Relaxed structures from a DFT study of interstitial O near the interface of Al2O3 on Ge(001)

They can include metastable forms and reference structures, such as a clean host or a free molecule. Learned potentials proposed many of the starting structures, and made any amorphous part.

A periodic cell (Al52Ge96H4O91), relaxed in r2SCAN:
243
Lattice="11.3521 0 0 0 11.3521 0 0.9681 0.4424 29.8057" pbc="T T T"
O 3.398 2.929 0.044
O 8.568 8.701 0.114
Ge 5.094 10.472 0.506
Ge 7.557 1.362 0.735
Ge 4.674 4.235 0.693
Ge 2.102 1.716 0.826
Ge 10.72 4.769 0.778
Ge 1.173 6.465 0.773
Ge 7.532 7.369 0.833
Ge 9.948 9.641 0.885
Ge 3.434 0.106 2.048
Ge 3.167 5.715 1.978
Ge 5.943 8.722 2.042
Ge 6.162 2.877 2.064
Ge 0.409 2.993 2.066
Ge 8.946 5.777 2.101
Ge 0.331 8.395 2.058
Ge 8.878 11.359 2.214
Ge 1.809 9.997 3.319
Ge 4.541 7.21 3.389
Ge 10.359 1.502 3.459
Ge 1.862 4.311 3.54
Ge 7.482 4.372 3.469
Ge 4.709 1.535 3.55
Ge 10.262 7.19 3.623
Ge 7.424 9.972 3.582
Ge 0.433 0.072 4.835
Ge 6.018 5.811 4.828
Ge 3.157 8.607 4.846
Ge 8.904 2.928 4.871
Ge 0.381 5.729 4.915
Ge 6.063 0.091 4.961
Ge 3.247 2.908 4.951
Ge 8.851 8.602 4.997
Ge 1.804 1.483 6.322
Ge 7.489 1.524 6.33
Ge 10.307 4.33 6.311
Ge 4.642 4.385 6.301
Ge 1.762 7.194 6.308
Ge 7.417 7.17 6.34
Ge 4.59 10.015 6.286
Ge 10.318 10.055 6.299
Ge 0.358 2.916 7.716
Ge 6.046 2.953 7.715
Ge 8.872 5.75 7.711
Ge 3.197 5.781 7.71
Ge 0.339 8.609 7.718
Ge 6.003 8.619 7.717
Ge 3.21 11.422 7.729
Ge 8.907 11.463 7.734
Ge 4.62 1.518 9.134
Ge 7.468 4.349 9.131
Ge 1.769 4.357 9.128
Ge 4.591 7.21 9.124
Ge 10.261 7.189 9.144
Ge 1.759 10.029 9.113
Ge 7.44 10.042 9.125
Ge 10.298 1.532 9.155
Ge 3.148 2.901 10.542
Ge 6.04 5.795 10.486
Ge 3.149 8.613 10.518
Ge 0.376 11.462 10.524
Ge 8.857 2.934 10.559
Ge 0.348 5.779 10.56
Ge 8.831 8.614 10.555
Ge 6.06 11.486 10.566
Ge 4.607 4.37 11.837
Ge 4.55 10.058 11.885
Ge 10.268 10.09 11.896
Ge 1.731 1.495 12.025
Ge 7.479 1.54 12.035
Ge 10.295 4.322 11.967
Ge 1.738 7.248 11.984
Ge 7.388 7.19 11.973
Ge 5.967 3.016 13.323
Ge 3.213 5.758 13.259
Ge 8.865 5.759 13.333
Ge 5.902 8.65 13.312
Ge 11.655 8.743 13.358
Ge 3.177 11.406 13.407
Ge 8.993 11.494 13.424
Ge 11.59 2.84 13.465
Ge 1.832 4.298 14.634
Ge 7.386 10.08 14.601
Ge 4.674 1.474 14.742
Ge 10.218 7.291 14.691
Ge 7.467 4.325 14.776
Ge 4.488 7.204 14.757
Ge 1.653 10.147 14.917
Ge 10.139 1.627 15.149
Ge 11.786 5.859 15.823
Ge 6.482 0.481 15.982
Ge 6.269 6.057 15.982
Ge 8.574 8.564 16.027
Ge 3.12 2.78 16.101
Ge 2.776 8.354 16.146
Ge 7.927 2.485 16.361
Ge 0.567 0.441 16.553
O 7.477 7.231 16.67
O 1.498 7.054 16.818
H 11.06 5.161 16.985
O 1.766 1.911 17.079
O 6.356 3.158 17.355
O 9.095 9.504 17.375
H 5.996 11.51 17.381
O 3.56 9.136 17.461
O 3.569 3.562 17.636
O 5.76 5.861 17.707
O 8.684 2.342 18.041
O 11.687 11.007 18.07
O 6.454 9.154 18.167
Al 5.221 4.238 18.381
Al 1.814 3.157 18.55
Al 6.575 7.354 18.534
Al 0.967 6.766 18.574
Al 4.765 9.187 18.674
O 1.657 5.095 18.79
Al 7.017 2.43 18.954
O 11.382 3.065 18.959
Al 8.318 9.381 18.972
O 5.735 1.303 19.191
O 1.236 8.336 19.175
O 10.721 6.218 19.311
O 8.113 7.586 19.375
Al 11.663 9.788 19.366
Al 9.836 2.229 19.514
O 5.036 7.691 19.565
O 6.578 3.968 19.717
O 4.336 4.793 19.811
O 10.028 9.178 19.829
O 4.425 10.413 19.901
Al 11.167 4.587 20.01
O 7.661 10.669 20.018
O 2.464 3.022 20.199
Al 5.981 11.32 20.194
O 8.069 1.9 20.319
Al 2.678 4.937 20.313
Al 9.752 7.446 20.309
O 10.216 0.702 20.525
O 9.733 3.748 20.659
O 1.321 10.713 20.672
Al 5.587 4.441 21.122
O 2.917 6.593 21.053
Al 3.06 10.499 21.058
Al 8.491 0.327 21.323
O 1.026 4.975 21.261
Al 4.487 7.515 21.253
Al 11.573 0.452 21.618
Al 8.363 3.135 21.578
O 5.611 6.14 21.687
O 11.129 7.394 21.705
Al 2.68 2.405 21.845
O 8.728 6.994 21.797
Al 1.36 6.625 21.902
O 3.409 0.674 21.99
O 4.526 3.311 22.044
O 3.47 9.017 21.978
O 6.229 11.562 21.962
O 6.204 8.537 22.088
O 0.914 1.914 22.277
O 7.221 4.222 22.324
Al 7.027 7 22.267
O 8.759 1.68 22.546
O 8.446 10.357 22.655
Al 4.874 0.643 23.033
Al 9.985 7.135 23.031
Al 6.714 9.885 23.101
O 11.217 10.904 23.122
O 2.516 3.274 23.462
O 1.705 6.698 23.56
Al 3.815 9.114 23.73
Al 4.236 3.484 23.791
O 5.074 10.418 23.839
O 7.333 6.459 23.939
Al 9.703 10.278 23.944
Al 0.827 2.718 23.989
Al 7.062 4.594 24.082
O 10.322 5.815 24.191
O 9.942 8.49 24.151
Al 8.803 1.842 24.255
O 4.777 1.856 24.298
O 4.433 7.65 24.326
O 10.229 2.9 24.38
O 5.254 4.795 24.491
Al 0.996 10.927 24.52
O 7.321 2.766 24.568
O 2.551 10.06 24.617
Al 12.072 5.957 24.685
O 7.085 9.133 24.835
O 1.255 1.256 24.993
O 8.972 11.583 24.982
O 12.115 4.26 25.121
Al 9.894 4.412 25.342
Al 4.873 6.384 25.372
Al 7.589 7.474 25.367
O 8.117 4.726 25.64
O 11.179 10.098 25.566
Al 10.652 8.304 25.903
Al 5.14 1.509 26.041
O 11.954 7.064 26.057
O 6.531 0.399 26.179
Al 7.27 3.261 26.325
Al 6.379 9.994 26.273
O 8.994 7.66 26.393
Al 3.201 10.199 26.351
O 3.677 0.631 26.451
O 2.689 3.138 26.546
O 6.299 6.861 26.471
O 3.667 5.98 26.58
Al 2.058 1.481 26.659
Al 8.353 11.694 26.728
O 5.614 3.024 26.797
O 8.45 2.154 26.942
Al 12.169 3.858 26.898
O 4.829 9.621 26.938
O 10.37 4.042 27.012
O 2.677 8.585 26.952
Al 2.058 6.923 27.193
O 1.655 11.043 27.215
O 7.873 9.98 27.332
Al 3.318 4.468 27.428
Al 11.237 10.588 27.43
O 11.909 2.19 27.464
O 10.662 8.93 27.63
O 9.953 11.757 27.561
O 1.637 5.196 27.675
Al 10.101 2.278 27.758
Al 8.941 8.673 27.934
Al 6.377 6.792 28.294
Al 3.851 8.629 28.399
O 2.518 7.33 28.924
O 7.988 7.465 28.904
O 6.335 5.177 28.988
O 5.208 7.774 29.028
H 5.588 10.452 28.962
Al 2.118 11.075 28.985
O 2.554 1.388 29.167
O 3.426 4.316 29.215
H 11.109 4.86 29.231
O 11.757 10.764 29.29
O 9.617 2.576 29.442
O 3.279 9.939 29.423
O 7.333 0.718 29.763

A periodic cell (Al52Ge96H4O91, charge +1, net moment 1 μB), relaxed in r2SCAN:
243
Lattice="11.3521 0 0 0 11.3521 0 0.9681 0.4424 29.8057" pbc="T T T"
O 6.463 0.161 0.015
O 4.108 2.048 0.038
O 8.574 8.584 0.097
Ge 5.16 10.387 0.566
Ge 2.409 1.606 0.669
Ge 1.348 6.313 0.734
Ge 7.469 1.426 0.781
Ge 10.822 4.667 0.787
Ge 7.568 7.214 0.825
Ge 9.944 9.56 0.864
Ge 3.418 5.446 1.943
Ge 0.641 2.908 1.983
Ge 5.936 3.045 2.008
Ge 9.02 5.653 2.117
Ge 0.414 8.295 2.053
Ge 6.013 8.608 2.06
Ge 3.459 11.324 2.092
Ge 8.893 11.347 2.226
Ge 1.854 9.894 3.343
Ge 10.488 1.449 3.381
Ge 4.591 7.097 3.382
Ge 4.729 1.496 3.523
Ge 1.947 4.275 3.541
Ge 7.498 4.269 3.455
Ge 10.315 7.113 3.605
Ge 7.47 9.912 3.576
Ge 8.993 2.851 4.826
Ge 6.096 5.755 4.841
Ge 0.485 11.354 4.835
Ge 0.421 5.657 4.921
Ge 3.211 8.514 4.854
Ge 6.098 11.397 4.945
Ge 3.278 2.839 4.97
Ge 8.91 8.542 4.993
Ge 1.836 1.428 6.328
Ge 7.556 1.464 6.294
Ge 4.697 4.323 6.292
Ge 10.341 4.269 6.311
Ge 1.808 7.121 6.308
Ge 7.467 7.127 6.345
Ge 4.629 9.964 6.276
Ge 10.365 9.999 6.294
Ge 0.396 2.864 7.726
Ge 6.109 2.897 7.7
Ge 3.249 5.719 7.713
Ge 8.913 5.701 7.717
Ge 0.39 8.555 7.717
Ge 6.045 8.577 7.72
Ge 3.25 11.373 7.732
Ge 8.948 11.408 7.732
Ge 4.669 1.474 9.117
Ge 1.811 4.31 9.126
Ge 7.504 4.306 9.13
Ge 10.303 7.146 9.138
Ge 4.626 7.168 9.121
Ge 1.799 9.984 9.109
Ge 7.473 10.001 9.123
Ge 10.327 1.488 9.154
Ge 3.204 2.866 10.539
Ge 6.072 5.754 10.493
Ge 3.184 8.574 10.527
Ge 0.413 11.424 10.525
Ge 8.889 2.896 10.567
Ge 0.389 5.742 10.558
Ge 8.869 8.578 10.552
Ge 6.089 11.446 10.57
Ge 4.641 4.341 11.849
Ge 4.576 10.027 11.889
Ge 10.302 10.057 11.889
Ge 1.779 1.462 12.006
Ge 7.499 1.509 12.033
Ge 10.331 4.293 11.957
Ge 1.766 7.214 11.983
Ge 7.416 7.164 11.966
Ge 5.994 2.984 13.347
Ge 3.241 5.732 13.271
Ge 8.906 5.743 13.33
Ge 5.931 8.625 13.323
Ge 11.674 8.713 13.365
Ge 3.201 11.385 13.423
Ge 9.016 11.466 13.421
Ge 11.638 2.821 13.451
Ge 1.855 4.281 14.644
Ge 7.412 10.064 14.603
Ge 10.237 7.273 14.706
Ge 4.683 1.453 14.772
Ge 7.502 4.324 14.764
Ge 4.506 7.189 14.756
Ge 1.659 10.131 14.907
Ge 10.174 1.618 15.096
Ge 11.801 5.837 15.835
Ge 6.491 0.444 16
Ge 6.294 6.051 16.005
Ge 8.593 8.557 16.042
Ge 3.129 2.776 16.128
Ge 2.774 8.336 16.16
Ge 7.864 2.497 16.41
Ge 0.577 0.46 16.581
O 7.486 7.235 16.681
O 1.503 7.045 16.824
H 11.075 5.137 16.996
O 1.754 1.927 17.105
O 6.359 3.193 17.358
O 9.092 9.519 17.381
H 6.013 11.479 17.401
O 3.547 9.141 17.462
O 3.57 3.571 17.654
O 5.758 5.877 17.721
O 8.671 2.35 18.058
O 11.662 11.044 18.092
O 6.437 9.17 18.163
Al 5.2 4.263 18.401
Al 1.784 3.184 18.574
Al 0.957 6.78 18.584
Al 6.56 7.378 18.552
Al 4.749 9.203 18.678
O 1.651 5.11 18.789
Al 7.008 2.46 18.979
O 11.352 3.09 18.992
Al 8.309 9.409 18.98
O 5.724 1.331 19.153
O 1.214 8.363 19.156
O 10.71 6.236 19.32
O 8.102 7.613 19.378
Al 11.644 9.81 19.381
Al 9.811 2.247 19.558
O 5.024 7.716 19.576
O 6.552 3.993 19.731
O 4.314 4.81 19.825
O 10.012 9.207 19.835
O 4.402 10.454 19.877
Al 11.133 4.609 20.043
O 7.644 10.701 20.012
O 2.435 3.049 20.219
Al 5.964 11.349 20.159
O 8.044 1.94 20.346
Al 2.657 4.967 20.321
Al 9.745 7.474 20.304
O 10.167 0.742 20.588
O 9.704 3.774 20.703
O 1.291 10.75 20.679
O 2.901 6.632 21.039
Al 3.038 10.551 21.038
Al 5.557 4.459 21.141
O 1.01 5.011 21.268
Al 4.471 7.55 21.27
Al 8.398 0.368 21.373
Al 11.542 0.476 21.646
Al 8.328 3.162 21.618
O 5.596 6.162 21.681
O 11.131 7.449 21.703
O 8.728 7.01 21.78
Al 2.642 2.438 21.866
Al 1.353 6.665 21.901
O 3.446 9.073 21.949
O 6.236 11.646 21.909
O 3.398 0.718 21.981
O 4.479 3.339 22.061
O 6.21 8.567 22.06
Al 7.021 7.022 22.233
O 0.894 1.935 22.309
O 7.154 4.2 22.374
O 8.637 1.719 22.615
O 8.407 10.399 22.695
Al 4.889 0.701 22.982
Al 9.977 7.18 23.017
Al 6.703 9.871 23.132
O 11.199 10.947 23.158
O 2.485 3.292 23.507
O 1.74 6.703 23.548
Al 3.79 9.195 23.694
Al 4.203 3.508 23.805
O 5.076 10.478 23.797
O 7.311 6.461 23.889
Al 0.794 2.725 24.027
Al 9.681 10.334 23.973
Al 7.036 4.613 24.129
O 10.343 5.851 24.142
O 9.886 8.531 24.143
O 4.448 7.711 24.185
O 4.808 1.89 24.296
Al 8.732 1.889 24.326
O 10.193 2.914 24.374
O 5.209 4.797 24.55
O 2.543 10.112 24.622
Al 0.979 10.979 24.563
Al 12.084 5.994 24.67
O 7.285 2.838 24.775
O 7.063 9.12 24.839
O 8.95 11.627 25.033
O 1.232 1.301 25.068
O 12.037 4.294 25.157
Al 9.936 4.452 25.303
Al 4.767 6.452 25.273
Al 7.567 7.446 25.323
O 8.178 4.846 25.608
O 11.143 10.129 25.572
Al 10.577 8.343 25.878
Al 5.187 1.417 25.983
O 11.887 7.139 25.996
O 6.544 11.691 26.191
O 3.376 6.121 26.294
Al 6.403 9.938 26.313
O 6.228 6.825 26.353
O 8.941 7.658 26.388
Al 3.194 10.232 26.361
O 3.687 0.662 26.452
Al 7.405 3.489 26.544
O 2.636 3.212 26.613
Al 2.06 1.525 26.772
Al 8.343 11.695 26.789
Al 12.059 3.877 26.943
O 4.822 9.581 26.912
O 5.679 2.854 26.962
O 10.275 4.013 27.01
O 2.624 8.658 26.98
O 8.391 2.155 27.086
Al 1.924 7.052 27.157
O 1.65 11.062 27.217
Al 3.078 4.721 27.297
O 7.876 9.952 27.378
Al 11.235 10.579 27.441
O 11.885 2.226 27.557
O 10.636 8.922 27.613
O 9.956 11.756 27.597
O 1.453 5.301 27.664
Al 10.074 2.261 27.833
Al 8.929 8.618 27.968
Al 6.474 6.562 28.135
O 6.805 4.708 28.181
Al 3.924 8.544 28.349
Ge 5.422 3.63 28.57
O 4.087 4.689 28.67
O 5.254 7.517 28.847
O 2.559 7.283 28.887
O 8.009 7.307 28.886
H 5.656 10.362 29.02
Al 2.165 10.987 28.983
O 2.615 1.317 29.073
H 11.127 4.747 29.283
O 11.796 10.677 29.292
O 3.357 9.862 29.394
O 9.614 2.559 29.523

A periodic cell (Al52Ge96H4O91), relaxed in r2SCAN:
243
Lattice="11.3521 0 0 0 11.3521 0 0.9681 0.4424 29.8057" pbc="T T T"
O 6.468 0.155 0.022
O 4.106 2.039 0.03
O 8.573 8.583 0.095
Ge 5.164 10.382 0.579
Ge 2.406 1.603 0.671
Ge 1.346 6.32 0.744
Ge 7.471 1.422 0.791
Ge 10.823 4.669 0.799
Ge 7.569 7.212 0.831
Ge 9.942 9.56 0.87
Ge 0.643 2.908 1.987
Ge 5.944 3.042 2.012
Ge 3.413 5.45 1.951
Ge 9.019 5.652 2.124
Ge 0.41 8.298 2.061
Ge 6.014 8.602 2.067
Ge 3.458 11.327 2.095
Ge 8.895 11.345 2.235
Ge 10.49 1.448 3.39
Ge 4.586 7.095 3.394
Ge 1.853 9.895 3.353
Ge 4.731 1.498 3.528
Ge 1.946 4.279 3.549
Ge 7.497 4.265 3.465
Ge 10.313 7.115 3.615
Ge 7.471 9.911 3.585
Ge 8.993 2.848 4.837
Ge 6.096 5.754 4.85
Ge 0.485 11.354 4.846
Ge 0.417 5.659 4.93
Ge 3.208 8.515 4.865
Ge 3.277 2.838 4.974
Ge 8.908 8.542 5.003
Ge 6.096 11.396 4.951
Ge 1.836 1.427 6.341
Ge 7.554 1.461 6.306
Ge 4.695 4.32 6.301
Ge 10.34 4.267 6.322
Ge 1.807 7.12 6.321
Ge 4.628 9.964 6.287
Ge 10.365 9.996 6.306
Ge 7.466 7.126 6.359
Ge 0.392 2.861 7.734
Ge 6.105 2.895 7.71
Ge 3.248 5.714 7.722
Ge 8.913 5.699 7.726
Ge 0.387 8.552 7.73
Ge 6.044 8.577 7.728
Ge 3.248 11.37 7.741
Ge 8.948 11.405 7.743
Ge 4.664 1.471 9.134
Ge 1.805 4.307 9.14
Ge 7.502 4.304 9.141
Ge 4.625 7.167 9.131
Ge 1.795 9.984 9.125
Ge 7.473 9.999 9.138
Ge 10.326 1.485 9.168
Ge 10.3 7.141 9.155
Ge 3.19 2.857 10.549
Ge 6.07 5.752 10.496
Ge 3.182 8.57 10.531
Ge 0.408 11.42 10.535
Ge 8.886 2.893 10.573
Ge 0.386 5.737 10.572
Ge 8.866 8.572 10.564
Ge 6.093 11.447 10.58
Ge 4.633 4.337 11.85
Ge 4.575 10.026 11.896
Ge 10.293 10.057 11.905
Ge 1.763 1.462 12.031
Ge 10.323 4.288 11.975
Ge 1.762 7.217 11.997
Ge 7.415 7.156 11.981
Ge 7.502 1.511 12.05
Ge 5.987 2.989 13.342
Ge 3.238 5.729 13.268
Ge 8.891 5.729 13.342
Ge 5.929 8.622 13.32
Ge 11.675 8.715 13.37
Ge 3.201 11.377 13.422
Ge 9.018 11.467 13.432
Ge 11.618 2.812 13.471
Ge 1.848 4.28 14.642
Ge 7.402 10.067 14.607
Ge 10.229 7.271 14.703
Ge 4.682 1.456 14.766
Ge 7.48 4.317 14.789
Ge 4.502 7.186 14.763
Ge 1.66 10.136 14.927
Ge 10.15 1.616 15.149
Ge 11.798 5.841 15.831
Ge 6.504 0.475 15.991
Ge 6.278 6.049 15.997
Ge 8.586 8.554 16.036
Ge 3.125 2.772 16.121
Ge 2.782 8.342 16.143
Ge 7.944 2.485 16.369
Ge 0.567 0.443 16.562
O 7.476 7.235 16.687
O 1.503 7.048 16.821
H 11.075 5.143 16.996
O 1.757 1.919 17.1
O 6.362 3.186 17.366
O 9.098 9.506 17.381
H 6.032 11.489 17.39
O 3.556 9.132 17.46
O 3.565 3.566 17.652
O 5.754 5.872 17.721
O 8.686 2.356 18.056
O 11.667 11.034 18.088
O 6.449 9.174 18.172
Al 5.215 4.249 18.39
Al 6.57 7.371 18.535
Al 1.798 3.171 18.562
Al 0.962 6.779 18.573
Al 4.758 9.201 18.673
O 1.651 5.107 18.792
Al 7.016 2.458 18.957
O 11.365 3.083 18.99
Al 8.31 9.404 18.974
O 5.726 1.339 19.185
O 1.22 8.354 19.17
O 10.715 6.234 19.318
O 8.106 7.607 19.379
Al 11.65 9.805 19.37
Al 9.82 2.247 19.546
O 5.033 7.713 19.572
O 6.579 3.989 19.745
O 4.326 4.797 19.82
O 10.018 9.204 19.835
O 4.411 10.448 19.878
Al 11.148 4.606 20.032
O 7.655 10.697 20.017
O 2.443 3.042 20.216
Al 5.974 11.343 20.165
O 8.057 1.927 20.331
Al 2.668 4.96 20.312
Al 9.749 7.471 20.299
O 10.183 0.741 20.587
O 9.711 3.774 20.693
O 1.3 10.745 20.677
O 2.912 6.622 21.04
Al 3.046 10.545 21.034
Al 5.567 4.457 21.134
O 1.019 5.003 21.268
Al 4.478 7.545 21.261
Al 8.433 0.367 21.357
Al 11.557 0.472 21.643
Al 8.321 3.165 21.59
O 5.602 6.16 21.681
O 11.138 7.442 21.703
O 8.733 7.011 21.78
Al 2.65 2.438 21.863
Al 1.36 6.657 21.895
O 6.23 11.609 21.928
O 3.399 0.714 21.983
O 3.451 9.068 21.95
O 4.487 3.337 22.061
O 6.214 8.568 22.061
Al 7.026 7.024 22.23
O 0.903 1.932 22.312
O 7.162 4.2 22.376
O 8.636 1.725 22.602
O 8.423 10.402 22.687
Al 4.881 0.69 22.991
Al 9.984 7.177 23.014
Al 6.704 9.893 23.11
O 11.208 10.947 23.158
O 2.493 3.29 23.508
O 1.742 6.7 23.545
Al 3.792 9.188 23.696
Al 4.211 3.506 23.802
O 5.071 10.472 23.813
O 7.316 6.462 23.888
Al 0.802 2.722 24.027
Al 9.687 10.333 23.971
Al 7.043 4.613 24.126
O 10.348 5.849 24.143
O 9.893 8.529 24.141
O 4.448 7.705 24.189
O 4.809 1.886 24.298
Al 8.735 1.89 24.311
O 10.199 2.91 24.373
O 5.216 4.795 24.551
O 2.542 10.106 24.624
Al 0.982 10.979 24.566
Al 12.088 5.992 24.669
O 7.288 2.836 24.772
O 7.069 9.129 24.829
O 8.952 11.631 25.026
O 1.237 1.3 25.073
O 12.043 4.292 25.157
Al 9.939 4.448 25.301
Al 4.772 6.448 25.276
Al 7.569 7.456 25.316
O 8.183 4.841 25.606
O 11.142 10.13 25.572
Al 10.578 8.341 25.877
Al 5.188 1.416 25.986
O 11.89 7.138 25.996
O 6.546 11.692 26.189
O 3.379 6.116 26.294
O 6.234 6.826 26.35
Al 6.405 9.939 26.304
O 8.941 7.66 26.385
Al 3.197 10.228 26.361
O 3.688 0.659 26.455
Al 7.406 3.487 26.541
O 2.636 3.209 26.62
Al 2.063 1.521 26.785
Al 8.345 11.696 26.784
Al 12.062 3.874 26.943
O 4.826 9.579 26.908
O 5.68 2.855 26.96
O 10.279 4.011 27.008
O 2.628 8.653 26.977
O 8.391 2.155 27.088
Al 1.926 7.049 27.161
O 1.65 11.057 27.218
Al 3.081 4.719 27.301
O 7.879 9.952 27.371
Al 11.235 10.577 27.444
O 11.883 2.224 27.559
O 10.638 8.919 27.612
O 9.957 11.755 27.594
O 1.454 5.299 27.662
Al 10.073 2.26 27.837
Al 8.93 8.619 27.971
Al 6.48 6.562 28.133
O 6.809 4.707 28.175
Al 3.925 8.54 28.349
Ge 5.427 3.628 28.574
O 4.094 4.69 28.669
O 5.256 7.513 28.839
O 2.559 7.281 28.889
O 8.01 7.306 28.884
H 5.661 10.357 29.032
Al 2.164 10.984 28.986
O 2.611 1.314 29.069
H 11.134 4.754 29.29
O 11.794 10.674 29.292
O 3.358 9.86 29.388
O 9.614 2.554 29.525
